Simulation summary

- Te (No. 221), Sb_Te, site fraction 1/64: DFT-r2SCAN (remark: doubtful) substitution energy -0.1 eV